Sr4N2HCl [R-3m]
functional: hybrid DFT (HSE06)
bulk modulus B: 47 GPa